Formula & Case & Method & Remark & Energy to add one O relative to O2 at 0 K, uncorrected [eV] & ΔNe (Bader, defect to bottom electrode's own atoms) & Defect-induced change in total Bader electron population of the top electrode's host atoms & Bader charge of the added O [e] \\
\hline
shorted metal-ferroelectric-metal structure of Pca2_1 Hf0.5Zr0.5O2(001) with Mo(110) as top and bottom electrodes & 8 cation planes, ordered alloy, bcc Mo in-plane strained to the film, abrupt interfaces and one domain, polarization from a cubic fluorite reference pointing toward the top interface, single O atom inserted between cation planes 7 and 8 from the bottom, one per 79 Å², neutral & r²SCAN+rVV10 & not checked against measurements; the defect may be spread over several sites & -3.21 & -0.06 & -0.47 & -1.31 \\